According to r2SCAN+rVV10//rev-vdW-DF2, the CH3C_ads → CH3_ads + C_ads step on Si-terminated TiSi2(111) with the C54 structure (remark: not checked against measurements; the surface itself rearranges) has a ΔE_r (each adsorbed species calculated separately) of -0.09 eV. According to r2SCAN+rVV10//rev-vdW-DF2, Ir(CH2CHCH2)(CO)3* decomposition to Ir(CH2CHCH2)(CO)2* + CO* on an Si-terminated IrSi(011) slab with axes labelled so that b < a < c (remark: this method puts whole depositions too far uphill) has a ΔE_r (each adsorbed species calculated separately) of -0.59 eV.